Computed values

r²SCAN predicts that HfTi2C [Cmmm] has a modulus of rigidity of 76 GPa and a Young modulus of 194 GPa.
r2SCAN+U predicts that ordered inverse spinel Mg2TiO4 has a modulus of rigidity of 79 GPa and a Young modulus of 204 GPa.
r²SCAN predicts that Cd3SeS2 [Imm2] has a modulus of rigidity of 16 GPa and a Young modulus of 45 GPa.
r²SCAN predicts that olivine-type LiScGeO4 has a modulus of rigidity of 63 GPa and a Young modulus of 157 GPa.
r2SCAN+rVV10 predicts that Li2SnSe3 [Cc, monoclinic] has a modulus of rigidity of 12 GPa and a Young modulus of 33 GPa.
r2SCAN+rVV10 gives AsSe2 [P-3m1, trigonal] a modulus of rigidity of 13 GPa and a Young modulus of 36 GPa.
r²SCAN gives Pd2Ge [Pnma, orthorhombic] a modulus of rigidity of 40 GPa and a Young modulus of 111 GPa.
r²SCAN predicts that SrCa2UN4 [Fmm2] has a modulus of rigidity of 56 GPa and a Young modulus of 141 GPa.